Task: estimate the r2SCAN+U result for cubic NaCu6O8 [Fm-3m, no. 225].
Answer: net spin moment 0.20 Bohr magnetons per atom